formula & space group & case & method & remark & result \\
\hline
tungsten & Im3̄m, no. 229 & vacancy-mediated jump of one Pd solute atom into an adjacent vacant W site, 2.74 Å hop along (0.5, 0.5, 0.5) in fractional coordinates & RPBE & not checked against measurements & migration barrier 0.78 eV \\
gaseous Co(C2Me2)(CO)(NO)⁻ & - & doublet, anion of: (2-butyne)(carbonyl)(nitrosyl)cobalt & ωB97X-D3(BJ) & - & Hirshfeld atomic charge of Co -0.02 e; Hirshfeld charge on the 2-butyne ligand -0.35 e; Hirshfeld charge of the carbonyl ligand -0.21 e; Hirshfeld charge on the nitrosyl ligand -0.42 e; Hirshfeld spin population on the Co atom 0.96; Hirshfeld spin population on the 2-butyne ligand -0.03 \\